First-principles data

bcc Li | optB88-vdW | DOS near E_F (about ±0.2 eV): 0.474 states/eV per atom | mean Fermi velocity ⟨v_F⟩: 8.410 10⁵ m/s | Hill-averaged shear modulus G_H: 4.65 GPa | Young's modulus E in the Hill approximation: 12.57 GPa | elastic modulus C11: 14.90 GPa | elastic modulus C12: 13.85 GPa [experiment: shear modulus 4.2 GPa (β (bcc, A2)), Young's modulus 11.5 GPa (bcc), C11 13.5 GPa (bcc, 298 K), C12 11.44 GPa (bcc, single crystal, 298 K)]